DFT results

| formula | symmetry | case | method | remark | surface energy per unit area [J/m²] |
|---|---|---|---|---|---|
| PbRuTeO6 | P312, trigonal | (11-20)-oriented surface, film thickness 7.9 Å | DFT-r2SCAN | doubtful: it includes the strain energy of another functional's geometry | 0.76 |
| Ir3Co | Imm2, orthorhombic | (1 0 0)-oriented surface, film thickness 4.0 Å | BEEF-vdW | doubtful: it includes the strain energy of another functional's geometry | 2.84 |
| CaAg2TeSe4 | Imma | (110) surface, 8.5 Å film | DFT (LDA) | doubtful: it includes the strain energy of another functional's geometry | 0.42 |
| Sc2Zr3N4 | P-3m1, trigonal | (10-10)-oriented surface, film thickness 8.3 Å | MACE-MPA-0 (machine-learned potential) | - | 2.23 |
| Y2FeIrGa4 | Amm2, orthorhombic | (1 1 0)-oriented surface, film thickness 8.9 Å | PET-OMat-S (machine-learned potential) | not the ground state | 1.49 |
| rhombohedral KO3I | R3m | (11-20) surface, 6.2 Å film | MACE-MPA-0 (machine-learned potential) | - | 0.18 |
| YbPtGe | Pnma | (010) surface, 4.4 Å film | HISS | doubtful: it includes the strain energy of another functional's geometry | 1.02 |
| Y2Pt6P | R-3m, rhombohedral | (10-11)-oriented surface, film thickness 14.0 Å | DFT-r2SCAN | - | 1.42 |
| CuO (cupric oxide) | I4/m, tetragonal | (1 0 0)-oriented surface, film thickness 10.3 Å | WC | doubtful: it includes the strain energy of another functional's geometry | 0.72 |
| InGaBi2 | I-42d, tetragonal | (1 1 0)-oriented surface, film thickness 9.2 Å | DFT-PBEsol | - | 0.36 |
| Ta3NbN4 | Imm2, orthorhombic | (1 0 0)-oriented surface, film thickness 5.9 Å | PET-MAD-S 1.6 (machine-learned potential) | - | 3.34 |
| CdHg2S2Se | Cmc21, orthorhombic | (0 1 0)-oriented surface, film thickness 10.9 Å | Stillinger-Weber (force field) | - | 0.61 |
| LuCuCoP2 | I-4m2 | (100) surface, 5.6 Å film | DFT-r2SCAN | - | 1.60 |
| VPd3 | P63/mmc | (0001) surface, 6.6 Å film | MEAM (force field) | - | 1.82 |
| BaAgSF | P4/nmm, tetragonal | (1 0 0)-oriented surface, film thickness 16.8 Å | AM05 | doubtful: it includes the strain energy of another functional's geometry | 0.63 |
| Ta5Mo3 | P4/mmm, tetragonal | (1 1 0)-oriented surface, film thickness 9.1 Å | MACE-MPA-0 (machine-learned potential) | - | 2.63 |
| Al5NP3As | Imm2, orthorhombic | (0 1 0)-oriented surface, film thickness 5.7 Å | DFT-PBEsol | - | 1.03 |
| Cs2Rb2HgBi2 | R-3m, rhombohedral | (11-20)-oriented surface, film thickness 6.4 Å | DFT-r2SCAN | - | 0.17 |
| NaHgPS4 | I-4, tetragonal | (1 0 0)-oriented surface, film thickness 6.3 Å | DFT-PBEsol | - | 0.12 |
| Ti2Ag | I4/mmm, tetragonal | (1 0 1)-oriented surface, film thickness 14.1 Å | EAM (force field) | - | 1.36 |
| TaWMo2 | Immm, orthorhombic | (0 1 0)-oriented surface, film thickness 6.7 Å | r2SCAN+SOC | - | 3.24 |
| Sr2CuCrO3S | P4/nmm | (100) surface, 9.7 Å film | DFT-PBEsol | - | 0.97 |
| CsZnInP2 | C2/m | (010) surface, 4.2 Å film | DFT-PBEsol | - | 0.44 |
| Mg4IrRhGe2 | P-6m2, hexagonal | (11-20)-oriented surface, film thickness 6.4 Å | DFT-r2SCAN | - | 1.26 |
| Ti2Fe | I4/mmm, tetragonal | (1 1 0)-oriented surface, film thickness 10.4 Å | EAM (force field) | - | 1.62 |
| CoPt2Cu | R3m, rhombohedral | (11-20)-oriented surface, film thickness 4.0 Å | DFT-r2SCAN | - | 2.07 |
| SrMgZn | P4/nmm, tetragonal | (1 0 0)-oriented surface, film thickness 9.0 Å | DFT-PBEsol | - | 0.68 |
| B3 lithium chloride | - | (1 1 0)-oriented surface, film thickness 15.4 Å | LAK | doubtful: it includes the strain energy of another functional's geometry | 0.32 |
| Sr2AgO2Br | R-3m, rhombohedral | (11-20)-oriented surface, film thickness 6.0 Å | PET-OMat-S (machine-learned potential) | - | 0.58 |
| MgCd2HgTe4 | R3m, rhombohedral | (11-20)-oriented surface, film thickness 11.5 Å | DFT-r2SCAN | - | 0.27 |
| AgIBr2 | C2/m, monoclinic | (1 0 0)-oriented surface, film thickness 7.4 Å | SevenNet-0+D3(BJ) (machine-learned potential) | - | 0.18 |
| Na2CN2 | C2/m | (100) surface, 14.2 Å film | SOGGA | doubtful: it includes the strain energy of another functional's geometry | 0.60 |